Calculated properties

We ran DD-PBE0 on HSE06 geometries on C on O's site next to Ge on Al's site in alpha-Al2O3 (R-3c) (charge +1, spin 1, about C1 symmetry, nucleus: Ge with 1 C at 1.86 Å and 5 O at 1.86 to 2.03 Å, part of the defect, 1.86 Å from the atom with the most spin) and found that its ⁷³Ge NQCC (eQV_zz/h) is 73.8 MHz and its site spin magnetisation (Voronoi-cell integration) is 0.005 electrons.